Simulation summary

We ran vdW-DF-C09 on the (10-10) surface of Y3IrAg2 in P-3m1 (8.6 Å film) (remark: doubtful: it includes the strain energy of another functional's geometry) and found that its surface energy σ is 1.54 J/m^2.

We ran PBEsol+DMFT on alpha-Fe2O3 in R-3c and found that its maximum dynamically screened moment of a d shell in the paramagnetic state is 4.715 μ_B and its instantaneous d-shell moment (maximum over sites) is 4.741 μ_B.

We ran PET-MAD-S 1.6 (machine-learned potential) on the IrPd3As8 (0001) surface in R-3 (slab thickness = 10.4 Å) and found that its surface energy σ is 1.35 J/m^2.

When Mg3Y3CuZn2 in P-62m is calculated with r²SCAN-L (remark: doubtful: it includes the strain energy of another functional's geometry), the ΔEf is -0.29 eV per atom.

We ran PBEsol on a neutral Ag-on-Zn antisite defect (Ag_Zn) (next to 12 Zn) in HfAgZn14 in Amm2 (32-atom simulation cell, with respect to the elemental phases) and found that its E_form is -0.17 eV.

When the SrCa4O5 (010) surface in C2/m (slab thickness = 5.1 Å) is calculated with HSE06, the calculated E_gap is 2.50 eV.

We ran MACE-MPA-0 (machine-learned potential) on La4FeCo3Sn4N4 in I-42m and found that its speed of sound (shear waves, polycrystal) is 1.602 km s⁻¹ and its Debye temperature ΘD from the average sound velocity is 206.0 K.

When ZrPd4Zn5 in P4/mmm is calculated with PBEsol, the ΔEf is -0.51 eV per atom.

We ran HSE06 on Zr2TiGeO8 in Imm2 and found that its calculated largest spacing between adjacent energy levels near the Fermi level is 3.761 eV and its calculated energy separation between the highest filled and lowest empty states is 3.761 eV.

When Pt2Ag5 in C2/m is calculated with EAM (force field), the bulk modulus B is 130 GPa.

We ran LDA on Sc-site W (W_Sc) in Sc2IrCu in Fm-3m (site fraction 1/16) (remark: doubtful: it includes the strain energy of another functional's geometry) and found that its energy of substitution is 2.38 eV.

We ran r2SCAN on the MgCdS2 (010) surface in Pmmn (slab thickness = 15.9 Å) and found that its electron affinity is 3.70 eV.

We ran r²SCAN+SOC on neutral interstitial Sn (Sn_i) in Au2CuSn3 in P312 (36-atom simulation cell, with respect to the elemental phases) (remark: doubtful: it includes the strain energy of another functional's geometry) and found that its E_form is 1.28 eV.

We ran r2SCAN on Cd-site Ru (Ru_Cd) in stannite-type Cu2CdSiTe4 (site fraction 1/4) and found that its energy of substitution is 2.42 eV.

We ran mTASK on C-site Ge (Ge_C) in RbCrC2O6 in R-3 (site fraction 1/8) and found that its calculated largest spacing between adjacent energy levels near the Fermi level is 2.247 eV and its calculated energy separation between the highest filled and lowest empty states is 2.247 eV.

We ran r2SCAN on the (11-20) surface of CsLuTe2 in R-3m (4.4 Å film) and found that its valence band maximum below the vacuum level is 4.93 eV.

We ran HSE06 on Mg-site In (In_Mg) in MgLaCuP2 in P3m1 (site fraction 1/6) and found that its calculated largest spacing between adjacent energy levels near the Fermi level is 0.572 eV and its calculated energy separation between the highest filled and lowest empty states is 0.000 eV.

We ran r²SCAN+rVV10 on Bi2Te3 in Pnma and found that its hole conductivity effective mass (directional harmonic mean) is 0.315 m₀. When Bi2Te3 (R-3m) is measured, the hole mass is 0.21 m_e (300 K).

When MgGaVS3Se in Cm is calculated with PBEsol, the max. atomic spin moment ms is 1.669 μ_B.

When Pd-site Cd (Cd_Pd) (next to 3 Ag and 9 Pd) in Pd6Ag2Cu3 in R-3m (5.56% Cd substitution) is calculated with r2SCAN, the electronic DOS in a window of about ±0.4 eV centered on the Fermi energy is 0.547 states/eV per atom.

We ran PBEsol on Ba2SrSi3O9 in R-3m and found that its average electron effective mass is 0.42 m₀.

When Al-site Ge (Ge_Al) in W5MoAl2 in P-4m2 (site fraction 1/8) is calculated with PBEsol, the electronic DOS in a window of about ±0.4 eV centered on the Fermi energy is 0.413 states/eV per atom.

When Ge-site As (As_Ge) (site 4 of 6) in Ge3Si in P2_1/m (site fraction 1/24) is calculated with LDA (remark: doubtful: it includes the strain energy of another functional's geometry), the energy of substitution is 0.39 eV.

When InGa5As3Sb3 in Cm is calculated with r²SCAN+D3(BJ)-ATM+SOC, the calculated energy separation between the highest filled and lowest empty states is 0.104 eV.

We ran r2SCAN on Ni-site Bi (Bi_Ni) in Ni3Si in Pm-3m (site fraction 1/24) and found that its lattice parameter a is 3.522 Å, its ⟨d⟩ from the doped site to its 12 NNs is 2.623 Å and its ΔV/V (per-atom volumes) is 5.056 %.

We ran MVS on the CdZn2S2Se (11-20) surface in R3m (slab thickness = 3.9 Å) and found that its valence band maximum below the vacuum level is 6.64 eV.

We ran r2SCAN on RhPtAl2 in P4/mmm and found that its bulk modulus B is 213 GPa.

When Cu11Al in P-62m is calculated with HISS (remark: doubtful), the electronic DOS in a window of about ±0.4 eV centered on the Fermi energy is 0.174 states/eV per atom.

When Fe4Co3NiPt4 in Imm2 is calculated with r2SCAN, the ρ is 13.32 g/cm³, the average distance from each atom to its closest neighbor is 2.458 Å, the lattice parameter a is 4.124 Å, the lattice parameter b is 10.50 Å, the length of lattice vector c is 7.137 Å and the average bond length from Co to its 11 closest atoms is 2.609 Å.

When ScNi8P2 in C2/m is calculated with HSE06, the electronic DOS in a window of about ±0.4 eV centered on the Fermi energy is 0.468 states/eV per atom.

When MoIr in P4/mmm is calculated with SCAN+rVV10, the electronic DOS in a window of about ±0.2 eV centered on the Fermi energy is 0.454 states/eV per atom and the ⟨vF⟩ is 7.803 10⁵ m/s.

When CsCrSe2 in R-3m is calculated with r²SCAN+rVV10 (remark: doubtful: it includes the strain energy of another functional's geometry), the ΔEf is -1.09 eV per atom.